Calculations on the reaction AlMe3 → C3H8Al* + H* (by C-H scission; AlMe3 = trimethylaluminium) at a full inhibitor layer of butanethiol (bound by BuSH → C4H9* + S* + ½ H2; 2.7 per nm²) on bare (110) face of tungsten (lateral cell area: 1.48 nm²) with optB88-vdW//r2SCAN+rVV10 (remark: not checked against measurements; the inhibitors move aside, over an unknown barrier) yield a transition-state energy relative to the separated reactants of 0.35 eV, an activation barrier from the adsorbed state of 1.38 eV and a transition-state destabilization by the inhibitor (positive if raised), inhibited minus uninhibited surface at their respective best sites of 1.57 eV.

With rev-vdW-DF2//r2SCAN+rVV10, we obtain for the reaction Hf(NMe2)4 → C8H23HfN4* + H* (by C-H scission; Hf(NMe2)4 = tetrakis(dimethylamido)hafnium) at a full inhibitor layer of ethanol (bound by EtOH → C2H5O* + ½ H2; 5.7 per nm²), less one molecule per cell, on bare (0001) face of ruthenium (lateral cell area: 1.57 nm²) (remark: not checked against measurements; an unconfirmed saddle; the inhibitors move aside, over an unknown barrier) a transition-state energy relative to the separated reactants of 0.35 eV, an activation barrier from the adsorbed state of 0.62 eV and a transition-state destabilization by the inhibitor (positive if raised), inhibited minus uninhibited surface at their respective best sites of 3.18 eV.